First-principles data

CaSc3Ru2 in P4/mmm; DFT-r2SCAN; mean Bader basin volume (Ca): 19.5 Å³; mean Bader basin volume (Sc): 14.6 Å³; mean Bader basin volume (Ru): 28.5 Å³
CaYZn10 in Pmmm; DFT-r2SCAN; mean Bader basin volume (Ca): 14.2 Å³; mean Bader basin volume (Y): 16.6 Å³; mean Bader basin volume (Zn): 17.0 Å³
Ba2BiSb2 in Immm; r2SCAN+rVV10; mean Bader basin volume (Ba): 29.6 Å³; mean Bader basin volume (Bi): 40.4 Å³; mean Bader basin volume (Sb): 41.6 Å³
Y2AgF7 in R-3m; DFT-r2SCAN; mean Bader basin volume (Ag): 19.6 Å³; mean Bader basin volume (Y): 11.9 Å³; mean Bader basin volume (F): 14.6 Å³
LaPtCuSn2 in I-4m2; DFT-r2SCAN; mean Bader basin volume (La): 23.8 Å³; mean Bader basin volume (Pt): 25.4 Å³; mean Bader basin volume (Cu): 16.5 Å³; mean Bader basin volume (Sn): 23.5 Å³
NaPdAlF6 in P-31c; DFT-r2SCAN; mean Bader basin volume (Na): 8.4 Å³; mean Bader basin volume (Pd): 15.6 Å³; mean Bader basin volume (Al): 3.0 Å³; mean Bader basin volume (F): 14.4 Å³
AgPSe4 in C2/c; r2SCAN+rVV10; mean Bader basin volume (Ag): 22.6 Å³; mean Bader basin volume (P): 15.2 Å³; mean Bader basin volume (Se): 30.8 Å³
Eu4N2HBr in R-3m; DFT-r2SCAN; mean Bader basin volume (Eu): 20.3 Å³; mean Bader basin volume (N): 17.2 Å³; mean Bader basin volume (H): 12.1 Å³; mean Bader basin volume (Br): 30.7 Å³